DFT results

PET-MAD-S 1.6+D3(BJ) (machine-learned potential) gives BaSrS2O8 [R-3, #148] (15 GPa) (remark: without LO-TO splitting) a highest Γ-point phonon frequency of 1190 cm⁻¹.